DFT results

When a (100) slab of Lu1 O3 V1 in Pnma, orthorhombic (11.1 Å thick film) is calculated with DFT (r2SCAN) (remark: doubtful: the result may have an error that comes from the set-up or the analysis), the maximum spin magnetic moment on a single atom is 1.611 μB.

When a (010) slab of Au1 In4 Pd1 Sr2 in Amm2, orthorhombic (9.1 Å thick film) is calculated with DFT (PBEsol), the surface formation energy is 0.9 J/m^2.

We ran vdW-DF on Cl substituting for S (site 3 of 5) in a sheet of Hf3Ti2S10 (1 in 20) and found that its WF is 5.5 eV.

We ran hybrid DFT (HSE06) on A15 Ta$_{3}$Pt and found that its cell volume per atom is 17 Å^3/atom.